DFT results

- ScMg<sub>2</sub>Au<sub>4</sub>Al (space group R-3m): r2SCAN width of hyperbolic range 0.00 eV, mean interband ε2 from 800 to 2500 nm 51
- Rb<sub>2</sub>UPuS<sub>4</sub> (space group P2/m): r2SCAN+rVV10 nearest neighbours (U–S) 2.81 Å, nearest neighbours (Pu–S) 2.83 Å, nearest neighbours (Rb–S) 3.31 Å
- CoMnS3 (space group P-1): HSE06 calculated band gap 0.43 eV
- Mg<sub>4</sub>MnSe<sub>5</sub> (space group Cm): r2SCAN+rVV10 field gradient Vzz (Mn) 0.21 ×10²¹ V/m², field gradient's asymmetry (Mn) 0.24, quadrupole coupling size (Mn) 1.66 MHz, highest NQR line (Mn) 0.494 MHz
- Cu<sub>3</sub>(PF<sub>6</sub>)F<sub>6</sub> (space group Im-3m): r2SCAN energy of formation -2.10 eV per atom
- CaRuIrC<sub>2</sub> (space group I-4m2): r2SCAN mean Bader charge (Ca) 1.45 e, mean Bader charge (Ru) 0.33 e, mean Bader charge (Ir) 0.00 e, mean Bader charge (C) -0.89 e
- Ba<sub>2</sub>Au<sub>3</sub>Ga<sub>4</sub>Al (space group P-4m2): r2SCAN mean Bader charge (Ba) 1.28 e, mean Bader charge (Au) -1.10 e, mean Bader charge (Ga) -0.01 e, mean Bader charge (Al) 0.78 e
- KSbB<sub>2</sub>O<sub>6</sub> (space group Cc): r2SCAN bulk over shear modulus 1.83, longitudinal sound speed 5.36 km/s, transverse sound speed 3.01 km/s, mean sound speed 3.35 km/s, Debye temperature 432 K, minimum lattice thermal conductivity 1.2 W/(m K)